Calculated properties

Within MACE-MPA-0 (machine-learned potential), Ta$_2$LuYO$_8$ (C2, #5) is found to have a bulk modulus of 158 GPa.
Within DFT-PBEsol, Co$_6$TiAgC$_2$ (P4/mmm, #123) is found to have a bulk modulus of 249 GPa.
WTiSi$_4$ (F222, #22) was studied in PET-OMat-S (machine-learned potential), where its bulk modulus equals 179 GPa.
Ru$_4$C$_3$Si (R3, #146) was studied in PET-OMat-S (machine-learned potential), where its bulk modulus equals 140 GPa.
YNaOS (Pmm2, #25) was studied in DFT-PBEsol, where its bulk modulus equals 33 GPa.
Al$_2$Ni (Immm, #71) was studied in DFT-PBE, where its bulk modulus equals 124 GPa.
Within DFT-PBEsol, Cd$_3$HgS$_3$Se (P3m1, #156) is found to have a bulk modulus of 58 GPa.
BiSnCa$_6$N$_2$ (Fm$\bar{3}$m, #225) was studied in DFT (LDA), where its bulk modulus equals 61 GPa.
Al2PAs (P3m1) was studied in DFT-PBE, where its bulk modulus equals 74 GPa.
Within PET-OMAD-S (machine-learned potential), Mo$_2$NbV (P2/m, #10) is found to have a bulk modulus of 208 GPa.
Within r²SCAN+SOC, beta-WC (in the unit cell of TaC) is found to have a bulk modulus of 285 GPa. Measurements on unstrained WC (P-6m2) find a bulk modulus of 421 GPa.
Within DFT-PBEsol, Tl$_2$ClBr (R$\bar{3}$m, #166) is found to have a bulk modulus of 22 GPa.